Calculated properties

TiO2(B) (C2/m), -1.6% biaxial strain in the (001) plane | GGA-PBE | longest distance from O to its first shell of neighbours: 2.186 Å | strain normal to the (001) plane: 1.610 %
monoclinic PdCrO2 (#12), under biaxial strain of +2% in the (001) plane | GGA-PBEsol | longest distance from O to its first shell of neighbours: 1.995 Å | strain normal to the (001) plane: -1.155 %